DFT results

compound  space group  functional  hyperbolic bandwidth [eV]  interband ε2 averaged over 800–2500 nm
TiVW  P4/nmm, #129  DFT-r2SCAN  0.00  45
ScMgCu10  Pmmm  DFT-r2SCAN  0.00  41
Ni3Zn  I4/mmm, #139  DFT-r2SCAN  0.00  44
Y2InSe  R-3m, #166  r2SCAN+rVV10  0.00  19
CaMgIn  Pnma, #62  DFT-r2SCAN  0.00  31
Ni8Ge2Sb  C2/m, #12  DFT-r2SCAN  0.00  36
La2Au  C2/m, #12  DFT-r2SCAN  0.00  53
CuBi  Pmma, #51  r2SCAN+rVV10  0.00  31